r²SCAN run on NaCuTeF (space group P4/nmm, No. 129) finished: total magnetic moment per atom = 0.00 μ_B/atom
r²SCAN run on CmHf2Ta2C5 (space group C2/m, No. 12) finished: maximum atomic magnetic moment μ_max = 6.13 Bohr magnetons, saturation magnetic polarisation Js = 0.00 T, Fermi-level spin polarization magnitude = 0.0 %, energy change from FM to the most stable non-FM ordering = -18 meV per magnetic atom
r2SCAN+rVV10 run on Bi2ThO4F2 (space group I4/mmm) finished: total magnetic moment per atom = 0.00 μ_B/atom
r2SCAN+D3 run on SrLaO2Cl (space group Cmcm, No. 63) finished: calculated density = 4.58 g/cm³
r2SCAN+rVV10 run on Cs2PbSnTe4 (space group I-42m, No. 121) finished: total magnetic moment per atom = 0.00 μ_B/atom
GGA-PBE run on gamma-CuBe, (2 1 1) surface finished: work function φ = 4.47 eV
r²SCAN run on Cs2MnRhH6 (space group C2/m, No. 12) finished: heat of formation = -0.27 eV per atom
r²SCAN run on MnNi2Be2 (space group P4mm, No. 99) finished: calculated density = 6.52 g/cm³, energy of cohesion = 4.38 eV per atom, electronic density of states at the Fermi level N(EF) = 0.49 per eV per atom